Calculated properties

compound & space group & theory & magnetization M [μB per atom] \\
\hline
BiNiIn2O6 & R3 & r²SCAN+U & 0.1 \\
Ti3CoNi2 & P4/mmm & r2SCAN & 0.0 \\